We ran r2SCAN meta-GGA on Al1 O6 Sc1 W1 (space group #163) (remark: doubtful) and found that its electron effective mass m* is 1.13 mₑ.
When NaIH6 (space group R-3m) is calculated with r2SCAN-L (remark: doubtful), the electron effective mass m* is 0.34 mₑ.
When Se1 Te1 Zn2 (space group #31) is calculated with TPSS, the electron effective mass m* is 0.10 mₑ.
When Cl6 In2 Pb1 Zn1 (space group #146) is calculated with TASK, the electron effective mass m* is 0.47 mₑ.
We ran DFT (PBEsol) on Al8 N1 P7 (space group #115) and found that its electron effective mass m* is 0.26 mₑ.
When Ga1 Ge2 In2 S6 Sc1 (space group #5) is calculated with DFT (PBEsol) (remark: doubtful: the gap is so narrow that the bands may be inverted), the electron effective mass m* is 0.54 mₑ.
When Cd2 S2 Se3 Zn3 (space group #44) is calculated with r2SCAN meta-GGA, the electron effective mass m* is 0.14 mₑ.
We ran DFT (PBEsol) on Al4 Sb5 Sc1 (space group #82) (remark: doubtful) and found that its electron effective mass m* is 0.63 mₑ.
When F4 In1 Li1 (space group #65) is calculated with DFT (PBEsol), the electron effective mass m* is 0.58 mₑ.
When Cd2 P1 Sb3 Sn2 (space group #5) is calculated with LAK (remark: doubtful: the gap is so narrow that the bands may be inverted), the electron effective mass m* is 0.03 mₑ.
When Al3 In1 Mg2 O8 (space group #166) is calculated with DFT (PBEsol), the electron effective mass m* is 0.34 mₑ.
We ran LAK on Ba2 Hg1 P2 (space group #139) and found that its electron effective mass m* is 0.47 mₑ.
We ran r2SCAN meta-GGA on Ba10 P7 Sb1 (space group #5) and found that its electron effective mass m* is 1.18 mₑ.
We ran r2SCAN+D3(BJ)-ATM on B2 Mg1 N4 Si1 (space group #121) and found that its electron effective mass m* is 0.43 mₑ.
We ran DFT-LDA on Mg3STe2 (space group Imm2) and found that its electron effective mass m* is 0.20 mₑ.
We ran LDA+U on Ge1 Ni2 O6 (space group #12) and found that its electron effective mass m* is 1.32 mₑ.
We ran HSE06 hybrid DFT on Al1 Ga1 P1 Sb1 (space group #26) and found that its electron effective mass m* is 0.19 mₑ.
We ran DFT (PBEsol) on Ga1 N4 Sc1 Y2 (space group #65) and found that its electron effective mass m* is 0.22 mₑ.
We ran DFT (PBEsol) on S1 Se2 Y2 (space group #2) (remark: doubtful) and found that its electron effective mass m* is 0.37 mₑ.
We ran r2SCAN meta-GGA on MgHgSn2As2P2 (space group C2) and found that its electron effective mass m* is 0.05 mₑ.
When Ga1 In6 Lu1 N8 (space group #156) is calculated with r2SCAN meta-GGA, the electron effective mass m* is 0.08 mₑ.
We ran HSE06 hybrid DFT on Cd1 Ge1 Na2 Se2 Te2 (space group #5) and found that its electron effective mass m* is 0.18 mₑ.
We ran BEEF-vdW on Cd1 Ga4 P4 Se1 (space group #160) and found that its electron effective mass m* is 0.08 mₑ.
We ran r2SCAN meta-GGA on Br3 Ca1 Cl3 Sb1 Tl1 (space group #1) and found that its electron effective mass m* is 1.10 mₑ.
We ran r2SCAN+D3(BJ)-ATM on MgBi2O6 (space group P-31m) and found that its electron effective mass m* is 0.22 mₑ.
We ran DFT (PBEsol) on Au1 Cl3 Cs2 K2 (space group #123) and found that its electron effective mass m* is 0.70 mₑ.
We ran DFT-LDA on Cu2CdGeS4 (space group I-42m) and found that its electron effective mass m* is 0.07 mₑ.
We ran r2SCAN+D3(BJ)-ATM on Ba3Br2Cl4 (space group Amm2) and found that its electron effective mass m* is 0.63 mₑ.
When RbAgZnS2 (space group C2/c) is calculated with PBEsol+D3(BJ), the electron effective mass m* is 0.19 mₑ.
When F6 Ge1 Li1 Na1 (space group #149) is calculated with DFT (PBEsol), the electron effective mass m* is 0.72 mₑ.
When Cd3 Mg1 Se1 Te3 (space group #6) is calculated with DFT-LDA, the electron effective mass m* is 0.08 mₑ.
When Ag1 Ga1 S1 Te1 (space group #24) is calculated with DFT-LDA, the electron effective mass m* is 0.07 mₑ.